First-principles data

Ag3TaSe3S (No. 160) | r²SCAN+rVV10 | maximum phonon frequency 388 cm^-1 | highest zone-center longitudinal optical phonon frequency 388 cm^-1 | phonon band centre 145 cm^-1 | Debye temperature ΘD based on the mean phonon frequency ⟨ω⟩ 279 K | largest phonon band gap 115 cm^-1 | zero-point energy 27.0 meV atom⁻¹
NaCd2Zn2P3 (No. 166) | DFT (r2SCAN) | maximum phonon frequency 350 cm^-1 | highest zone-center longitudinal optical phonon frequency 350 cm^-1 | phonon band centre 169 cm^-1 | Debye temperature ΘD based on the mean phonon frequency ⟨ω⟩ 325 K | largest phonon band gap 12 cm^-1 | zero-point energy 31.5 meV atom⁻¹